Computed values

We ran r2SCAN meta-GGA on orthorhombic Ca2PtSn (#36) and found that its density is 6.489 g/cm³, its mean distance to the nearest neighbour is 2.841 Å, its lattice constant a is 4.707 Å, its lattice constant b is 10.22 Å, its lattice constant c is 8.383 Å and its mean distance from the Ca site to its first shell of neighbours is 3.375 Å.
When cubic LuCu6S8 (#225) is calculated with r2SCAN meta-GGA, the density is 4.039 g/cm³, the mean distance to the nearest neighbour is 2.323 Å, the lattice constant a is 11.02 Å and the mean distance from the S site to its 3 nearest neighbours is 2.294 Å.